First-principles data

iridarsenite (IrAs2) (P21/c)
functional: r2SCAN
mean distance from the Ir site to its 6 nearest neighbours: 2.476 Å